hexagonal Pt<sub>7</sub>Mo (space group P-6m2, no. 187)
functional: EAM (force field)
lowest optical phonon at the zone centre (negative if imaginary): 59.24 cm⁻¹

rhombohedral AlCu<sub>2</sub>Eu (space group R-3m, no. 166)
functional: HSE12s
lowest optical phonon at the zone centre (negative if imaginary): 64.07 cm⁻¹

tetragonal MoNb<sub>2</sub>Al (space group P4/mmm, no. 123)
functional: PBEsol
lowest optical phonon at the zone centre (negative if imaginary): 142.9 cm⁻¹

monoclinic C<sub>10</sub>H<sub>4</sub>Br<sub>4</sub>N<sub>2</sub> (space group Cc, no. 9), at 6 GPa
functional: r2SCAN+D3(BJ)
lowest optical phonon at the zone centre (negative if imaginary): 53.01 cm⁻¹